Ba<sub>2</sub>Sb (space group I4/mmm, No. 139) was studied in DFT-LDA, where its N(E) within ~0.2 eV of E<sub>F</sub> equals 0.528 states/eV per atom.

PtCu2 (space group I4/mmm) was studied in DFT (PBE), where its N(E) within ~0.2 eV of E<sub>F</sub> equals 0.363 states/eV per atom and its Fermi-surface average of v<sub>F</sub> equals 8.013 10⁵ m/s.

Within DFT (PBEsol), a (11-20)-oriented surface of TaNbC<sub>2</sub> (space group P-6m2, No. 187) (film 5.5 angstroms in thickness) is found to have a N(E) within ~0.2 eV of E<sub>F</sub> of 0.262 states/eV per atom.

Within DFT (PBEsol), Ti<sub>3</sub>Cr<sub>2</sub>N<sub>5</sub> (space group C2/m, No. 12) is found to have a N(E) within ~0.2 eV of E<sub>F</sub> of 0.310 states/eV per atom, an electron spin polarization in an energy window around E<sub>F</sub> of -47.40 % and a highest spin magnetic moment among all atomic sites of 1.742 Bohr magnetons.

Within DFT (PBEsol), a (100)-oriented surface of CuAl<sub>6</sub> (space group C2/m, No. 12) (film 5.6 angstroms in thickness) is found to have a N(E) within ~0.2 eV of E<sub>F</sub> of 0.511 states/eV per atom.

A (010)-oriented surface of TaWO<sub>4</sub> (space group Cmmm, No. 65) (film 7.0 angstroms in thickness) was studied in DFT (PBEsol) (remark: doubtful), where its N(E) within ~0.2 eV of E<sub>F</sub> equals 0.388 states/eV per atom.

Within DFT (PBEsol), the (010) surface of W3Re (space group Immm) (6.6 Å film) is found to have a N(E) within ~0.2 eV of E<sub>F</sub> of 0.801 states/eV per atom.

The (001) surface of TaNb2C3 (space group I4/mmm) (20.2 Å film) was studied in SCAN, where its N(E) within ~0.2 eV of E<sub>F</sub> equals 0.313 states/eV per atom.

Within PBE+D3(BJ), a sheet of VPBr (space group P63mc) (4 layers) is found to have a N(E) within ~0.2 eV of E<sub>F</sub> of 0.855 states/eV per atom, an electron spin polarization in an energy window around E<sub>F</sub> of -25.66 % and a highest spin magnetic moment among all atomic sites of 0.366 Bohr magnetons.

Within WC, a slab cut parallel to the (100) plane of AlCu (thickness of about 11 Å, with substitution of the outermost Al by Sn) is found to have a N(E) within ~0.2 eV of E<sub>F</sub> of 0.287 states/eV per atom.

A (101)-oriented surface of BaMn<sub>2</sub>P<sub>2</sub> (space group I4/mmm, No. 139) (film 3.6 angstroms in thickness) was studied in DFT (PBEsol), where its N(E) within ~0.2 eV of E<sub>F</sub> equals 0.916 states/eV per atom, its electron spin polarization in an energy window around E<sub>F</sub> equals -56.04 % and its highest spin magnetic moment among all atomic sites equals 2.577 Bohr magnetons.

Within r2SCAN meta-GGA, a (0001)-oriented surface of Ag<sub>2</sub>In<sub>3</sub> (space group P-3m1, No. 164) (film 11.7 angstroms in thickness) (remark: doubtful) is found to have a N(E) within ~0.2 eV of E<sub>F</sub> of 0.485 states/eV per atom.

Within optB88-vdW, the (010) surface of TiPdSi2 (space group Pmc21) (14.3 Å film) is found to have a N(E) within ~0.2 eV of E<sub>F</sub> of 0.583 states/eV per atom.

A (11-20)-oriented surface of HfWN<sub>2</sub> (space group P-6m2, No. 187) (film 7.3 angstroms in thickness) was studied in vdW-DF-cx, where its N(E) within ~0.2 eV of E<sub>F</sub> equals 0.555 states/eV per atom.

Within r2SCAN meta-GGA, a (100)-oriented surface of NbSiAs (space group P4/nmm, No. 129) (film 10.5 angstroms in thickness) is found to have a N(E) within ~0.2 eV of E<sub>F</sub> of 0.371 states/eV per atom.

A (001)-oriented surface of Co<sub>2</sub>CuAl (space group C2/c, No. 15) (film 4.1 angstroms in thickness) was studied in DFT (PBEsol), where its N(E) within ~0.2 eV of E<sub>F</sub> equals 1.060 states/eV per atom, its electron spin polarization in an energy window around E<sub>F</sub> equals -44.01 % and its highest spin magnetic moment among all atomic sites equals 1.414 Bohr magnetons.

Within DFT-LDA, Sn<sub>2</sub>AsI (space group R-3m, No. 166) is found to have a N(E) within ~0.2 eV of E<sub>F</sub> of 0.128 states/eV per atom.

Within optB88-vdW, the (11-20) surface of Ga2PSb (space group R-3m) (7.4 Å film) is found to have a N(E) within ~0.2 eV of E<sub>F</sub> of 0.413 states/eV per atom.

The (100) surface of IrAgSi2 (space group Pmn21) (5.4 Å film) was studied in DFT (PBEsol), where its N(E) within ~0.2 eV of E<sub>F</sub> equals 0.395 states/eV per atom.

Within r2SCAN meta-GGA, a (100)-oriented surface of CoCu<sub>2</sub> (space group C2/m, No. 12) (film 6.1 angstroms in thickness) (remark: doubtful: the run may have ended in a false, metastable or unconverged electronic or spin state) is found to have a N(E) within ~0.2 eV of E<sub>F</sub> of 1.027 states/eV per atom, an electron spin polarization in an energy window around E<sub>F</sub> of -67.15 % and a highest spin magnetic moment among all atomic sites of 1.893 Bohr magnetons.

Within WC, alpha-Ti (space group P63/mmc) is found to have a N(E) within ~0.2 eV of E<sub>F</sub> of 1.104 states/eV per atom and a Fermi-surface average of v<sub>F</sub> of 2.688 10⁵ m/s.

NiAl<sub>4</sub> (space group I4/m, No. 87) was studied in PBE+D2, where its N(E) within ~0.2 eV of E<sub>F</sub> equals 0.401 states/eV per atom.

Hg<sub>2</sub>PI (space group R3m, No. 160) was studied in vdW-DF-cx (remark: doubtful), where its N(E) within ~0.2 eV of E<sub>F</sub> equals 0.035 states/eV per atom.

A (100)-oriented surface of AuIn<sub>4</sub> (space group C2/m, No. 12) (film 12.3 angstroms in thickness) was studied in r²SCAN+rVV10, where its N(E) within ~0.2 eV of E<sub>F</sub> equals 0.441 states/eV per atom.